DFT results

Q: What does r²SCAN+rVV10 with HSE06 band edges give for a film of LuMg(100) on Ba2SnO4(001) (remark: this method failed a lab check: a barrier's change between two metals on one substrate)?
A: The electron injection barrier is 0.131 eV and the hole injection barrier is 4.29 eV.

Q: What does r²SCAN+rVV10 with HSE06 band edges give for P63/mmc Ti(0001) on P63mc MgTe(10-10), fit 2 (remark: this method failed a lab check: a barrier's change between two metals on one substrate)?
A: The electron injection barrier is 0.732 eV and the hole injection barrier is 2.38 eV.

Q: What does r²SCAN+rVV10 with HSE06 band edges give for a film of LaS(100) on hexagonal BN(0001) (remark: this method failed a lab check: a barrier's change between two metals on one substrate)?
A: The electron injection barrier is 0.687 eV and the hole injection barrier is 4.83 eV.

Task: estimate the r²SCAN+rVV10 with HSE06 band edges result for a film of Ag(111) on LiF(110) (rock salt structure).
Answer: electron injection barrier 6.09 eV

Task: estimate the r²SCAN with HSE06 band edges result for Ge(001) covered by Pt3Si.
Answer: electron injection barrier 0.623 eV and hole injection barrier 0.0301 eV

Task: estimate the r²SCAN+rVV10 with HSE06 band edges result for Pm-3m RuAl(110) on Pnma GdAlO3(100) (remark: this method failed a lab check: a barrier's change between two metals on one substrate; 4f levels left out).
Answer: electron injection barrier 2.75 eV and hole injection barrier 4.09 eV

Task: estimate the r²SCAN with HSE06 band edges result for Cd2SeTe(001) covered by ZrSi2 (remark: this method failed a lab check: a barrier's change between two contacts on one III–V crystal; this method failed a lab check: a barrier's change between two nitrides or other such compounds on Si or Ge).
Answer: electron injection barrier 0.132 eV and hole injection barrier 0.965 eV

Task: estimate the r²SCAN+rVV10 with HSE06 band edges result for a film of CoPt(100) on Cu2SiSe3(010) (remark: this method failed a lab check: a barrier's change between two metals on one substrate).
Answer: electron injection barrier 0.729 eV and hole injection barrier 0.684 eV

Q: What does r²SCAN+rVV10 with HSE06 band edges give for Fm-3m Ag(110) on F-43m BAs(110) (remark: this method failed a lab check: a barrier's change between two metals on one substrate)?
A: The electron injection barrier is 1.35 eV and the hole injection barrier is 0.405 eV.

Task: estimate the r²SCAN+rVV10 with HSE06 band edges result for a film of PaIr3(110) on LaFeO3(100) (remark: this method failed a lab check: a barrier's change between two metals on one substrate).
Answer: electron injection barrier 1.34 eV and hole injection barrier 2.32 eV

Task: estimate the r²SCAN+rVV10 with HSE06 band edges result for P-6m2 TaN(11-20) on P63/mmc ScAl3C3(0001) (remark: this method failed a lab check: a barrier's change between two metals on one substrate).
Answer: electron injection barrier 0.660 eV and hole injection barrier 0.0696 eV

Q: What does r²SCAN+rVV10 with HSE06 band edges give for MoS2 monolayer on a V(110) electrode (remark: the sheet didn't stay whole; this method failed a lab check: a barrier's change between two contacts, against spectra)?
A: The electron injection barrier is 0.902 eV and the hole injection barrier is 1.18 eV.

Q: What does r²SCAN+rVV10 with HSE06 band edges give for a film of MoP(10-10) on triclinic HfZrO4(001) [baddeleyite (001)] (remark: this method failed a lab check: a barrier's change between two metals on one substrate)?
A: The electron injection barrier is 1.97 eV and the hole injection barrier is 3.40 eV.

Q: What does r²SCAN+rVV10 with HSE06 band edges give for a film of PdCoO2(0001) on In4Sn3O12(001) (remark: this method failed a lab check: a barrier's change between two metals on one substrate)?
A: The electron injection barrier is -0.0808 eV and the hole injection barrier is 2.86 eV.

Experimentally, Al on GaN has a Schottky barrier for electrons of 0.8 eV (n-type, chemically cleaned, air-exposed, SXPS) and a Schottky barrier for holes of 2.5 eV (chemically cleaned, air-exposed surface, SXPS).
Task: estimate the r²SCAN+rVV10 with HSE06 band edges result for a film of Al(110) on cubic GaN(110) (remark: this method failed a lab check: a barrier's change between two metals on one substrate).
Answer: electron injection barrier 0.701 eV and hole injection barrier 2.30 eV

Q: What does r²SCAN+rVV10 with HSE06 band edges give for Fm-3m Pd(110) on Fd-3m Mg2GeO4(110) (remark: this method failed a lab check: a barrier's change between two metals on one substrate)?
A: The electron injection barrier is 2.28 eV and the hole injection barrier is 2.97 eV.

Q: What does r²SCAN+rVV10 with HSE06 band edges give for a film of Ti2AlC(0001) on MgSe2(100) (remark: this method failed a lab check: a barrier's change between two metals on one substrate)?
A: The electron injection barrier is 0.762 eV and the hole injection barrier is 1.90 eV.

Q: What does r²SCAN+rVV10 with HSE06 band edges give for a film of Ti5Si3(0001) on YNbO4(22-1) (remark: this method failed a lab check: a barrier's change between two metals on one substrate)?
A: The electron injection barrier is 0.999 eV and the hole injection barrier is 4.19 eV.

Task: estimate the r²SCAN+rVV10 with HSE06 band edges result for a film of Rh(001) on MoO3(100) (molybdite structure).
Answer: electron injection barrier 0.386 eV

Task: estimate the r²SCAN+rVV10 with HSE06 band edges result for a film of Au(100) on CuBSe2(110) (remark: this method failed a lab check: a barrier's change between two metals on one substrate).
Answer: electron injection barrier 1.56 eV and hole injection barrier 0.785 eV

Q: What does r²SCAN+rVV10 with HSE06 band edges give for a film of NbB(001) on La3TaO7(001), lattice match 2 (remark: this method failed a lab check: a barrier's change between two metals on one substrate)?
A: The electron injection barrier is 1.39 eV and the hole injection barrier is 3.54 eV.

Q: What does r²SCAN+rVV10 with HSE06 band edges give for a film of ZrH2(112) on SnWO4(010) (remark: this method failed a lab check: a barrier's change between two metals on one substrate)?
A: The electron injection barrier is 0.00369 eV and the hole injection barrier is 1.77 eV.

Task: estimate the r²SCAN+rVV10 with HSE06 band edges result for a film of IrO2(100) on Zr3N4(100) (remark: this method failed a lab check: a barrier's change between two metals on one substrate).
Answer: electron injection barrier 1.33 eV and hole injection barrier 0.622 eV

Q: What does r²SCAN+rVV10 with HSE06 band edges give for a film of Al(100) on PbCl2(100) (remark: this method failed a lab check: a barrier's change between two metals on one substrate)?
A: The electron injection barrier is 1.42 eV and the hole injection barrier is 2.84 eV.